Crystal  Symmetry  Case  Method  Lowest optical phonon frequency at Γ (imaginary shown as negative) [1/cm]
ordered InAs₀.₅P₀.₅  P-4m2  uniaxial [001] strain of -2%  DFT-PBE  56.04